Computed values

Q: What does r2SCAN+rVV10 give for a Pbcn ZrO2 (010) slab in vacuum (6 cation layers) (Miller indices referred to a 5.0 × 5.6 × 5.2 Å cell, clean surface) (remark: not checked against measurements; the Pbcn crystal isn't quite a minimum; it may have no barrier to the lower form; only metastable)?
A: The tensile surface stress along the 5.03 Å in-plane lattice vector (compression negative) is -0.07 N/m, the surface stress τ transverse to the 5.03 Å unit-cell edge (τ > 0 tensile) is -5.73 N/m and the unsigned shear surface stress along the cell's 5.03 Å side is 0.01 N/m.